| Crystal | Space group | Functional | m*_DOS (electrons) [m0] | CB effective density of states at 300 K [cm⁻³] | gap to the next-higher conduction band [eV] | Effective mass of holes [m0] | mh* (DOS) [m0] | 300 K effective density of valence-band states NV [cm⁻³] |
|---|---|---|---|---|---|---|---|---|
| Ac2WN4 | C2/m | DFT (r2SCAN) | 0.50 | 8.9e+18 | 0.79 | 1.6 | 2.5 | 9.9e+19 |
| F12 Rb1 Rh3 Tl2 | R-3m | DFT (r2SCAN) | 7.1 | 4.8e+20 | 0.00 | 7.7 | 8.5 | 6.2e+20 |